DFT results

r2SCAN+rVV10//rev-vdW-DF2 predicts that adsorbed Ru(PF$_3$)$_2$ on Al/Ru-terminated RuAl(110) (remark: the same calculation in rev-vdW-DF2 missed its lab check; a pose with a barely broken bond is lower; some starts fell apart, so it may be short-lived; the slab's lower magnetic state isn't used) has a ΔE$_f$ [Ru(s), HF(g), PH$_3$(g), H$_2$(g) reference] of -5.35 eV.

optB88-vdW//rev-vdW-DF2 gives CHCHN* on Al-terminated NiAl(100) (remark: the same calculation in rev-vdW-DF2 missed its lab check) an E$_{form}$ (ref. CH$_4$(g), NH$_3$(g), H$_2$(g)) of 0.78 eV.

rev-vdW-DF2 predicts that Cu(CH3N(CH3)CH2C(CH3)O) adsorbed on Al/Cu-terminated θ-CuAl2(101) (remark: this method missed its lab check) has a ΔE$_f$ (vs. Cu(s), CH$_4$(g), H$_2$O(g), NH$_3$(g), H$_2$(g)) of 3.60 eV.

HISS predicts that H interstitial near the interface of SiO$_2$ on both c-plane faces of 4H-SiC (model no. 3) (1.4 Å into the amorphous SiO2 from interface 1, the Si face, (0001), of 4H-SiC against SiO2, bonded to 1 C at charge +1, bonded to 1 C at charge -1, Fermi level at the VBM of 4H-SiC, against H2 molecules) (remark: one site in one model; not checked against measurements) has a ΔE$_f$, charge state -1 of 2.82 eV.

rev-vdW-DF2 predicts that atomic H adsorbed on Ru(10-15) precovered with 3.0 tmm per nm² (1.35 nm² cell, tmm: trimethylenemethane) (remark: this method missed its lab check on clean surfaces; the search may have missed a lower arrangement of the layer) has an energy of formation from H$_2$(g) of -0.48 eV and a change in adsorbate binding energy from the clean surface (positive = weakened, negative = strengthened) of 0.16 eV.

HSE06 predicts that interstitial Cl in amorphous Ga2O3 (at a site where it rests at charge -1 as a chloride ion, with Cl bonded to Ga at 2.33 Å, Fermi level at the conduction band minimum, against ½Cl2) (remark: a learned potential made the glass; not checked against measurements; one site in one model; includes a lasting rearrangement of the glass) has a ΔE$_f$ (charge -1) of -1.77 eV.

rev-vdW-DF2 gives adsorbed CHCHCHCHCHCCHCH on the Al/Cu-terminated (001) facet of the η2 phase of CuAl (lattice parameters a > c > b) (remark: this method missed its lab check) a formation energy ΔE$_f$ with respect to gaseous CH$_4$ and H$_2$ of 9.08 eV.

HISS predicts that O interstitial near the amorphous HfO$_2$/amorphous InGa$_3$Zn$_2$O$_8$ interface (1.1 Å into the amorphous InGa3Zn2O8 from interface 1, bonded to 1 Hf + 1 O at charge +2, bonded to 1 Ga + 1 Hf + 1 In at charge -2, Fermi level at the VBM of amorphous InGa3Zn2O8, against O2 molecules) (remark: one site in one model; not checked against measurements) has a ΔE$_f$, charge state +2 of -3.01 eV, a ΔE$_f$, charge state +1 of -1.06 eV and a ΔE$_f$, charge state 0 of 0.68 eV.

optB88-vdW//rev-vdW-DF2 gives adsorbed CH$_3$O on Ir(111) (cyclopentadienyl precoverage 1.9 nm⁻²) (1.61 nm² cell) (remark: the same calculation in rev-vdW-DF2 missed its lab check on clean surfaces; the layer has a lower arrangement that the search missed) an E$_{form}$ (ref. CH$_4$(g), H$_2$O(g), H$_2$(g)) of 0.99 eV.

HSE06 predicts that an As vacancy near the interface of pseudomorphic In0.5Al0.5As on In0.5Ga0.5As(001) (9.5 Å into the In0.5Ga0.5As from interface 2, at a site bonded to 2 Ga + 2 In, Fermi level at the VBM of In0.5Ga0.5As, against grey As) (remark: one site in one model; not checked against measurements) has a ΔE$_f$, charge state +3 of 2.64 eV, a ΔE$_f$, charge state +2 of 2.65 eV, a ΔE$_f$, charge state +1 of 2.07 eV, a ΔE$_f$, charge state 0 of 2.85 eV and a ΔE$_f$, charge state -2 of 4.69 eV.

optB88-vdW//rev-vdW-DF2 gives Zr(C$_2$H$_4$)F$_3$/D0_23-ZrAl$_3$(110) (Al-terminated) (remark: the same calculation in rev-vdW-DF2 missed its lab check) a ΔE$_f$ [Zr(s), CH$_4$(g), HF(g), H$_2$(g) reference] of -5.57 eV.

HSE06 gives H_i near the SiO$_2$/Si$_{0.75}$Ge$_{0.25}$(001) interface, Si$_{0.75}$Ge$_{0.25}$ strained to Si (0.6 Å into the amorphous SiO2 from interface 1, bonded to 1 Si at charge +1, bonded to 1 Si at charge -1, Fermi level at the VBM of Si0.75Ge0.25, against H2 molecules) (remark: one site in one model; includes a wider rearrangement of the stack; its rebonding leaves an atom further out short of a bond; not checked against measurements) a ΔE$_f$, charge state 0 of 0.32 eV and a ΔE$_f$, charge state -1 of 1.28 eV.

HSE06 predicts that an O vacancy holding one H in amorphous In-Sc oxide (In:Sc = 5:1) (mean over sites, Fermi level at the conduction band minimum, against ½O2 and ½H2) (remark: a learned potential made the glass; not checked against measurements; some of its traps are shallow in r2SCAN, and may ionise in a larger cell; at some sites another trap is over 1 eV lower) has a ΔE$_f$ (charge -1) of 4.86 eV.

optB88-vdW//rev-vdW-DF2 gives SiH$_2$CH$_3$* on Si-terminated NbSi$_2$(10$\bar{1}$2) precovered with 13.7 Si*/nm² (1.53 nm² cell) (remark: the same calculation in rev-vdW-DF2 missed its lab check on clean surfaces; the layer has a lower arrangement that the search missed) an E$_{form}$ (ref. CH$_4$(g), SiH$_4$(g), H$_2$(g)) of -0.61 eV and a change in adsorbate binding energy from the clean surface (positive = weakened, negative = strengthened) of 0.03 eV.

r2SCAN+rVV10//rev-vdW-DF2 predicts that CH2 adsorbed on Si-terminated CoSi2(111) precovered with 2.7 Co per nm² (1.12 nm² cell) (remark: the same calculation in rev-vdW-DF2 missed its lab check on clean surfaces; may include the slab's own magnetism) has a formation energy ΔE$_f$ with respect to gaseous CH$_4$ and H$_2$ of 0.96 eV and a change in adsorbate binding energy from the clean surface (positive = weakened, negative = strengthened) of 0.20 eV.

DD-PBE0 predicts that interstitial H in amorphous In-Nb oxide (In:Nb = 5:1) (mean over sites, Fermi level at the conduction band minimum, against ½H2) (remark: a learned potential made the glass; not checked against measurements; single trapped electrons weren't searched, and may be lower in hybrids; some of its traps are shallow in r2SCAN, and may ionise in a larger cell) has a ΔE$_f$ (charge -1) of 0.05 eV.